Calculated properties

[r²SCAN+SOC] GeTiZr (Cmcm): calculated energy gap = 0.00 eV
[DFT (r2SCAN)] SnGeSi2N4 (I-4): calculated energy gap = 0.00 eV
[GLLB-SC] Cd₃Se₂Te (P3m1), biaxially strained by +1% in the (0001) plane: calculated energy gap = 0.71 eV
[DFT-PBEsol] K2LiSbCl6 (Fm-3m): calculated energy gap = 2.82 eV
[DFT (LDA)] GaO₆Sc₃ (R3): calculated energy gap = 4.30 eV
[DFT-PBE] W3Ge2Si4 (Cm), +0.75% biaxial strain in the (001) plane: calculated energy gap = 0.00 eV
[DFT-PBE] P₂SeTe₂, two-dimensional structure: calculated energy gap = 0.74 eV
[HSE06@PBE] SnSi3O8 (P2/m), Pm order: calculated energy gap = 5.10 eV